DFT results

[HSE06 hybrid DFT] Pt2Rh, (001) film, about 12 Å thick, with Ir for the outermost Pt: calculated bandgap = 0.0 eV